Computed values

| Crystal | Symmetry | Case | Functional | Remark | Result |
|---|---|---|---|---|---|
| amorphous In-Ga-Zn-O (In:Ga:Zn = 2:1:1) | - | In atom (bonded to 4 O at 2.01 to 2.19 Å), defect-free, quenched sample 7 | r²SCAN with semicore states | such values missed their lab check, which had only other elements; a learned potential made the glass | ¹¹⁵In quadrupolar coupling constant C_Q 375 MHz |
| amorphous In-Zn oxide (In:Zn = 1:3) | - | mean spectrum of 8 random O atoms, defect-free, quenched sample 1, 1 eV broadening, energy scale calibrated to ZnO's measured peak | r²SCAN with a full core hole | such values missed their lab check; a learned potential made the glass | X-ray absorption onset E_onset at the O K edge (0.25 Mb criterion) 531.78 eV; center of mass of the O K-edge XAS spectrum between 528 and 548 eV 538.49 eV; photon energy at the only peak of the oxygen K-edge X-ray absorption spectrum 533.9 eV |
| gas-phase reaction AlMeCl2(C2H4) → AlMeCl2 + C2H4 | - | - | PBE0-D3(BJ) | - | shortest Al-C separation between the reactant's central atom and its leaving ligand 2.542 Å; max. Al-C bond length, leaving ligand in reactant 2.594 Å; total Mayer-Wiberg bond order to the leaving ligand 0.28; compliance-based force constant of the bond that breaks 23 N/m; q_Bader(leaving ligand) in the reactant 0.02 e; vertical electronic dissociation energy (unrelaxed fragments) 71 kJ/mol |
| gas-phase reaction Zr(OiPr)4 → ZrH(OiPr)3 + Me2CO | - | - | ωB97M(2)//ωB97M-V | not checked against measurements; the saddle lies below the separated products | enthalpy of activation at 298 K (one step) 185.8 kJ/mol |
| clean (0001) facet of Ru | - | reaction Hf(MeCp)2Me(OMe) → C14H19HfO* + H* (by C-H scission; Hf(MeCp)2Me(OMe) = methoxo(methyl)bis(methylcyclopentadienyl)hafnium) at a full inhibitor layer of 3-hexyne (bound by hexyne → C6H9* + ½ H2; 3.2 per nm²), 1.57 nm² cell, gas at 10 Pa | transition-state theory on r²SCAN+rVV10 | not checked against measurements; a product has no bond to the surface, and might desorb; with estimated vibrations | log10 of the reverse rate constant in s⁻¹ at 250 °C 4.7 |
| InGaZnO4 | #10 | (Al_Ga–Zn_Ga) defect complex, Ga and Zn ordered in rows, charge -1 | r²SCAN | - | atoms-in-molecules (AIM) charge of one oxygen atom 3.3 Å from the defect's center -1.39 e; atoms-in-molecules (AIM) charge of one oxygen atom 3.4 Å from the defect's center -1.29 e; mean Bader charge on 2 Ga atoms at 3.6 Å from the defect centre 1.93 e |
| amorphous Ga2O3 | - | 108 O atoms, defect-free, quenched sample 1 | HSE06 on r²SCAN geometries | such values missed their lab check; a learned potential made the glass | mean absolute C_Q(¹⁷O) (all sites) 5.27 MHz; average magnitude of C_Q(¹⁷O) for the 98 O atoms bonded to 3 metals 5.43 MHz; average magnitude of C_Q(¹⁷O) for the 9 O atoms bonded to 4 metals 3.32 MHz |
| decomposition of surface-bound CH2CN to surface-bound CHCN and hydrogen adatom on Co(0001) | - | - | optB88-vdW//rev-vdW-DF2 | not checked against measurements | ΔE_rxn (species adsorbed separately) 0.22 eV |
| perovskite SrTiO3 with 3 Ba for Sr in 4 formula units | - | lowest arrangement found, (111) film at +2% biaxial strain, space group Pm, pseudocubic axes a ≤ b ≤ c, single domain at 0 K and fixed strain | LDA | the same calculation in r2SCAN+rVV10 missed its lab check; for one orientation of the dopants; the cell is polar, so this may be a frozen ferroelectric's response; omits the quantum motion that keeps real SrTiO3 non-polar | smallest eigenvalue of the static dielectric tensor 38.4; second-largest principal static dielectric constant 62.0; highest principal value of the static permittivity tensor 92.1 |
| reactant complex of the gas-phase reaction CH3C(O)OH + Si(NH2)(OSiH3)3 → NH3 + Si(OSiH3)3(OC(O)(CH3)) | - | singlet; second reactant: a molecular model of an amino group on oxide; surface modeled: silicon oxynitride | ωB97M-V//ωB97X-D3(BJ) | not checked against measurements | ΔH_298 with respect to the isolated reactants -45.8 kJ/mol |
| OH-terminated amorphous SiO2 (4.1 OH nm⁻²) | - | reaction O-H* + HfCp(NMe2)3 → O-Hf(C5H5)(NMe2)2* + HNMe2 (HfCp(NMe2)3 = (cyclopentadienyl)tris(dimethylamido)hafnium) at a full inhibitor layer of methanesulfonic acid (bound by MeSO3H + OH* → CH3SO3* + H2O; 3.4 per nm²), 1.45 nm² cell | r²SCAN+rVV10 | not checked against measurements; a spectator ligand has slipped on or left its metal; one patch of a glass that a learned potential made; the slab has a lower form | energy of the adsorbed products relative to the separated reactants 0.55 eV; ΔE, separated reactants → separated products 1.25 eV |
| zinc-blende AlSb | - | point defect Na_Al | r²SCAN+rVV10 | this charge state isn't settled | nearest-neighbour Na–Sb distance, charge state 0 2.93 Å; off-centre displacement of the Na atom at charge 0 1.11 Å |